Compound & System & Functional & Shortest bond from adsorbate N to surface Rh [Å] & N-H bond length within the adsorbate [Å] \\
\hline
adsorbed NH$_{3}$ on Rh(111) with preadsorbed NH at 6.0 per nm² & surface cell area 1.01 nm² & rev-vdW-DF2 & 2.16 & 1.02 \\